Compound & Space group & Case & Theory & Remark & Result \\
\hline
low quartz (silica) & - & H-C pair (H$_{i}$–C$_{Si}$), charge +1, C1 symmetry, local vibrational mode: the 3rd highest of 6 & r²SCAN & - & share of the mode's kinetic energy (on the defect's C) 0.66; share of the mode's kinetic energy (on an O 1.29 Å from the defect's C) 0.13; share of the mode's kinetic energy (on an O 1.28 Å from the defect's C) 0.13; share of the mode's kinetic energy (on an O 1.27 Å from the defect's C) 0.03; angle of the motion from the c axis (for the defect's C) 67 degrees \\
diamond cubic silicon & Fd$\bar{3}$m & Te-C pair (Te$_{Si}$–C$_{Si}$), charge 0, C3v symmetry, local vibrational mode: the only one, 2-fold degenerate & r²SCAN & - & share of the mode's kinetic energy (on the defect's C) 0.81; share of the mode's kinetic energy (on a Si 1.87 Å from the defect's C, the higher in share of 2 such) 0.07; share of the mode's kinetic energy (on a Si 1.87 Å from the defect's C, the lower in share of 2 such) 0.07; share of the mode's kinetic energy (on a Si 1.88 Å from the defect's C) 0.06 \\
wurtzite gallium nitride & P6$_3$mc & H-Sc pair (H$_{i}$–Sc$_{Ga}$), charge +1, Cs symmetry, local vibrational mode: the 2nd highest of 5, a bend or wag of H across its bond to N & r²SCAN & - & share of the mode's kinetic energy (on the defect's H) 0.97; angle of the motion from the c axis (for the defect's H) 19 degrees \\
4H-SiC & P63mc & B on Si's site next to interstitial C, 4H polytype, charge 0, Cs symmetry, local vibrational mode: the 2nd highest of 5 & r²SCAN & - & share of the mode's kinetic energy (on the defect's B) 0.49; share of the mode's kinetic energy (on a C 1.58 Å from the defect's B, the higher in share of 2 such) 0.22; share of the mode's kinetic energy (on a C 1.58 Å from the defect's B, the lower in share of 2 such) 0.21; angle of the motion from the c axis (for the defect's B) 90 degrees \\
monoclinic HfO2 & P21/c & N on O's site next to interstitial H, charge +2, at a 3-fold site of O, C1 symmetry, local vibrational mode: the 2nd highest of 3, a bend or wag of H across its bond to N & r²SCAN & - & share of the mode's kinetic energy (on the defect's H) 0.92; share of the mode's kinetic energy (on the defect's N) 0.04; share of the mode's kinetic energy (on an O 1.49 Å from the defect's N) 0.04 \\
beta-silicon nitride & - & N antisite on the Si site, charge -1, C1 symmetry, local vibrational mode: the 2nd highest of 2 found about its light atoms, mostly of atoms other than the defect's N, in a phonon gap & r²SCAN & the defect has a further local mode, which wasn't calculated & share of the mode's kinetic energy (on an N 1.37 Å from the defect's N) 0.43; share of the mode's kinetic energy (on an N 1.33 Å from the defect's N) 0.17; share of the mode's kinetic energy (on a nearby Si) 0.14; share of the mode's kinetic energy (on the defect's N) 0.06 \\